DFT results

| compound | space group | case | functional | remark | result |
|---|---|---|---|---|---|
| monoclinic hafnium(IV) oxide | - | oxygen vacancy neighboring magnesium on the hafnium site, O site in a shell of 3 Hf, mean radius 2.08 Å, charge states 0 and -1 with net moments of 0 μB and 1 μB respectively, the 0 state being metastable | HSE06 | from an extrapolated curve; such barriers missed their lab check, and real ones can be far lower | classical capture barrier from the configuration-coordinate curves (electron capture at charge 0) 0.00 eV |
| beta-gallium sesquioxide | - | strontium on the gallium site, Ga site in a shell of 6 O, mean radius 2.00 Å, charge states +1 and 0 with net moments of 2 μB and 1 μB respectively, the 0 state being metastable | HSE06 | the same atoms are lower as another defect; the carrier changes its orbital on the way; the host also self-traps holes; from an extrapolated curve; such barriers missed their lab check, and real ones can be far lower | classical capture barrier from the configuration-coordinate curves (hole capture at charge 0) 0.04 eV; Marcus capture barrier (hole capture at charge 0) 0.06 eV |
| beta-trisilicon tetranitride | P6<sub>3</sub>/m, #176 | technetium on the silicon site, spin magnetic moments of 0 and 1 μB in charge states -3 and -4, respectively, metastable in charge state -4 | HSE06 | one charge is never the lowest (negative U); an unsure charge correction; such barriers missed their lab check, and real ones can be far lower | classical capture barrier from the configuration-coordinate curves (electron capture at charge -3) 0.29 eV; Marcus capture barrier (electron capture at charge -3) 0.27 eV |
| wurtzite gallium mononitride | P6<sub>3</sub>mc, #186 | silicon on the gallium site neighboring calcium on the gallium site, net spin moment: 1 μB for charge +1, 0 μB for charge 0 | HSE06 | such barriers missed their lab check, and real ones can be far lower | classical capture barrier from the configuration-coordinate curves (electron capture at charge +1) 2.09 eV; classical capture barrier from the configuration-coordinate curves (hole capture at charge 0) 0.05 eV |
| elemental silicon-I | - | substitutional carbon atom neighboring a substitutional carbon atom, net spin moment: 1 μB for charge -1, 0 μB for charge -2 | r²SCAN | the pair isn't bound at some charges; such barriers missed their lab check, and real ones can be far lower | classical capture barrier from the configuration-coordinate curves (electron capture at charge -1) 0.01 eV; Marcus capture barrier (electron capture at charge -1) 0.01 eV; Marcus capture barrier (hole capture at charge -2) 1.23 eV |
| anatase titanium(IV) oxide | - | nickel on the titanium site, net spin moment: 1 μB for charge +1, 0 μB for charge 0 | r²SCAN | the same atoms are lower as another defect; the host also self-traps holes; from an extrapolated curve; such barriers missed their lab check, and real ones can be far lower | classical capture barrier from the configuration-coordinate curves (hole capture at charge 0) 0.16 eV; Marcus capture barrier (hole capture at charge 0) 0.18 eV |
| zinc-blende InP | F-43m | interstitial P, net spin 1 μB at charge 0 and 0 μB at charge -1 | r²SCAN | one charge would lose its carrier to a band; such barriers missed their lab check, and real ones can be far lower | classical capture barrier from the configuration-coordinate curves (electron capture at charge 0) 0.11 eV; Marcus capture barrier (electron capture at charge 0) 0.09 eV; Marcus capture barrier (hole capture at charge -1) 0.50 eV |
| rhombohedral LaAlO3 | R-3c | Mg on Al's site, net spin 1 μB at charge 0 and 0 μB at charge -1 | DD-r2SCAN | from an extrapolated curve; such barriers missed their lab check, and real ones can be far lower | classical capture barrier from the configuration-coordinate curves (hole capture at charge -1) 0.02 eV; Marcus capture barrier (hole capture at charge -1) 0.05 eV |